Computed values

r²SCAN+rVV10 gives the (001) face of La6P2Te3S (C2/m, No. 12) (outermost layer a half layer of S, subsurface La) an outer atoms move out from slab middle (S) of -0.25 Å.
r²SCAN+rVV10 predicts that the (100) face of Yb(H2PO2)3 (C2/m, No. 12) (outermost layer H, subsurface 2 H, H and P) has an outer atoms move out from slab middle (H) of -0.01 Å.
r2SCAN meta-GGA gives the (010) face of LaMg2Ni2 (C2/m, No. 12) (outermost layer LaMg2Ni2, subsurface LaMg2Ni2) an outer atoms move out from slab middle (Ni) of -0.18 Å, an outer atoms move out from slab middle (Mg) of 0.02 Å and an outer atoms move out from slab middle (La) of -0.12 Å.
r2SCAN meta-GGA gives the (10-1) surface of Gd2Ti4O11 (C2/c) (ending in O over O and Gd) an outer atoms move out from slab middle (O) of -0.10 Å.
r2SCAN meta-GGA predicts that the (100) surface of SrRuO3 (Pnma) (ending in 2 O over Sr) has an outer atoms move out from slab middle (O) of -0.18 Å.
r2SCAN meta-GGA gives the (010) surface of La2Fe2S5 (Cmc21) (ending in FeS2 over S) an outer atoms move out from slab middle (Fe) of -0.21 Å and an outer atoms move out from slab middle (S) of 0.04 Å.
r2SCAN meta-GGA predicts that the (001) face of high-temperature BaSiO3 (outermost layer O, subsurface Ba) has an outer atoms move out from slab middle (O) of -0.08 Å.
r²SCAN+rVV10 gives the (110) surface of In2ZrF6 (C2/m) (ending in In over F) an outer atoms move out from slab middle (In) of -0.43 Å.
r²SCAN+rVV10 gives the (201) surface of stibnite Sb2S3 (Pnma) (ending in S over 2 Sb) an outer atoms move out from slab middle (S) of -0.11 Å.
r2SCAN meta-GGA gives the (10-1) face of Sc6GeS5 (C2/m, No. 12) (outermost layer Sc6GeS5, subsurface Sc6GeS5) an outer atoms move out from slab middle (S) of 0.08 Å and an outer atoms move out from slab middle (Ge) of 0.28 Å.
r2SCAN meta-GGA gives the (010) surface of orthorhombic Fe3B (Pnma) (ending in Fe over FeB) an outer atoms move out from slab middle (Fe) of -0.12 Å.
r2SCAN meta-GGA gives the (10-10) face of Sc6NiTe2 (P-62m, No. 189) (outermost layer Sc, subsurface Te) an outer atoms move out from slab middle (Sc) of -0.31 Å.
r2SCAN meta-GGA gives the (111) face of fluorite-type CuAl2 (outermost layer Al, subsurface Cu) an outer atoms move out from slab middle (Al) of -0.12 Å.
r2SCAN meta-GGA gives the (101) face of CrCoSi (Pnma, No. 62) (outermost layer CrSi, subsurface Cr) an outer atoms move out from slab middle (Cr) of -0.14 Å and an outer atoms move out from slab middle (Si) of 0.00 Å.
r2SCAN meta-GGA gives the (100) face of CoPd2Pt (P4mm, No. 99) (outermost layer a half layer of PdPt, subsurface CoPd) an outer atoms move out from slab middle (Pd) of -0.14 Å and an outer atoms move out from slab middle (Pt) of -0.18 Å.
r2SCAN meta-GGA predicts that the (100) face of Sc3IrC4 (Immm, No. 71) (outermost layer Sc3IrC4, subsurface Sc3IrC4) has an outer atoms move out from slab middle (Sc) of -0.04 Å, an outer atoms move out from slab middle (Ir) of -0.16 Å and an outer atoms move out from slab middle (C) of -0.15 Å.
r2SCAN meta-GGA predicts that the (111) face of NaBa2ReO6 (Fm-3m, No. 225) (outermost layer a half layer of Na, subsurface Ba) has an outer atoms move out from slab middle (Na) of -0.11 Å.
r2SCAN meta-GGA predicts that the (11-20) face of Ca4IrO6 (R-3c, No. 167) (outermost layer Ca2O2, subsurface Ca) has an outer atoms move out from slab middle (O) of -0.07 Å and an outer atoms move out from slab middle (Ca) of -0.29 Å.
r2SCAN meta-GGA predicts that the (111) face of Ba3Ga2N4 (Pnna, No. 52) (outermost layer Ga, subsurface Ba) has an outer atoms move out from slab middle (Ga) of -0.45 Å.
r²SCAN+rVV10 gives the (010) face of Cu2SiTe3 (Cc, No. 9) (outermost layer CuSiTe2, subsurface Cu2Te2) an outer atoms move out from slab middle (Cu) of -0.63 Å and an outer atoms move out from slab middle (Si) of -0.53 Å.
r2SCAN meta-GGA gives the (100) face of FeTe2 (Pa-3, No. 205) (outermost layer a half layer of Fe, subsurface Te) an outer atoms move out from slab middle (Fe) of -2.03 Å.
r²SCAN+rVV10 predicts that the (001) surface of Ba3Ga2Sb4 (C2/m) (ending in Ba over Sb) has an outer atoms move out from slab middle (Ba) of -0.54 Å.
r2SCAN meta-GGA predicts that the (010) face of Ag5VS4F2 (Amm2, No. 38) (outermost layer Ag2F, subsurface S) has an outer atoms move out from slab middle (F) of -0.30 Å and an outer atoms move out from slab middle (Ag) of -0.84 Å.
r2SCAN meta-GGA gives the (110) face of Bi2NiO6 (P4_2/mnm, No. 136) (outermost layer O, subsurface 2 O) an outer atoms move out from slab middle (O) of 0.05 Å.